Calculated properties

Formula; Space group; Theory; Maximum integrated spin magnetization within an atomic sphere [Bohr magnetons]
Mn-Rh-Ir compound MnRh2Ir; P4/mmm, No. 123; r2SCAN; 3.60